Computed values

a regular Si-Si bond with added F near the interface of SiO2 on Si(001), 0.2 Å into the amorphous SiO2 from interface 2; DFT (r2SCAN) (remark: one site in one model; the passivant doesn't stay bonded at the defect; the same calculation in HSE06 missed its lab check); trap energy ET − EV for the +1/-1 transition, referenced to the Si valence band 0.33 eV
an O vacancy near the interface of HfO2/SiO2 on Si(001), 2.6 Å into the amorphous SiO2 from interface 4, the lower (001) face of Si against SiO2, at a site bonded to 2 Si; HISS (remark: one site in one model; one charge is only metastable; not converged with the cell's size; the same calculation in HSE06 missed its lab check); trap energy ET − EV for the +2/+1 transition, referenced to the Si valence band -0.39 eV
near-interfacial oxygen vacancy in the Si4O5N2/Si(001) system, site in the amorphous Si4O5N2 film, 3.4 Å off interface 2, CN = 2 (Si); HISS (remark: one site in one model; one charge is only metastable; the same calculation in HSE06 missed its lab check); trap energy ET − EV for the +2/0 transition, referenced to the Si valence band -0.34 eV; trap energy ET − EV for the +1/0 transition, referenced to the Si valence band -0.92 eV